crystal; case; method; remark; Bader charge of the attacked Zn [e]; Bader charge of the leaving O [e]
amorphous phase of ZnSnO₃; reaction Zn-O + H2 → Zn-H + H-O of one molecule with one Zn-O bond, at one 2 Å bond picked for a low transition state, with the attacked Zn bonded to 4 O, and the leaving O to 1 Zn and 2 Sn at angles of 102° and 117° to the bond, before the molecule comes; r2SCAN+rVV10; a learned potential made the glass; 1.34; -1.28